- Au2Ag2Sn (C2/c): r²SCAN average Sn-site bond length (12 nearest neighbors) 2.989 Å
- Ag3Sn5 (Cm): r²SCAN average Sn-site bond length (12 nearest neighbors) 3.350 Å